First-principles data

formula	symmetry	case	method	remark	A_iso(¹⁷⁷Hf) [MHz]	¹⁷⁷Hf anisotropic hyperfine parameter b (A∥ = a + 2b) [MHz]
HfO2	Pca21, orthorhombic	H-N pair (H_i–N_O), charge -1, spin 1/2, on the O site with 3 Hf at a mean 2.10 Å, about C1 symmetry, nucleus: Hf with 6 O at 2.03 to 2.25 Å and 1 N at 2.17 Å, 3.53 Å from the atom with the most spin	HSE06	hardly checked against measurements for such a metal; this charge is never the stable one; the electron may be partly the host's own; the orbital term is left out, and may be large; the isotropic part lacks core polarization	17.1	0.40
HfZrO4	Pc	Al on Zr's site next to Y on Zr's site, polar orthorhombic phase, Hf and Zr in alternate (001) planes, charge -1, spin 1/2, about C1 symmetry, nucleus: Hf with 7 O at 2.03 to 2.30 Å, 2.3 Å from the atom with the most spin	PBEsol on HSE06 geometries	this charge is never the stable one; the isotropic part lacks core polarization	-7.98	-0.15